* Si: silicon with 3 N added and 1 Si removed, in charge state +1, structure c9fbae: r2SCAN meta-GGA energy difference ΔE with respect to the starting configuration -1.60 eV